We ran r²SCAN on CdBi$_{2}$O in Pmna, no. 53 (wavelength: 1550, thickness: 10) and found that its plasma energy (minimum over polarisation directions) is 0.92 eV, its intermediate principal plasma energy normalized to the largest is 0.62, its reflectance at 1550 nm is 68 %, its −ε′/ε″ (1550 nm) is 0.00, its L* is 90 and its a* value is 0.00.
We ran r²SCAN+rVV10 on In$_{5}$SnO$_{8}$ in F$\bar{4}$3m, no. 216 and found that its plasma energy (minimum over polarisation directions) is 2.00 eV, its intermediate principal plasma energy normalized to the largest is 1, its solar-weighted absorptance of a planar surface is 75 %, its visible light transmittance of a film 200 nm thick is 1 %, its −ε′/ε″ (555 nm) is 0.00 and its reflectance at 555 nm is 29 %.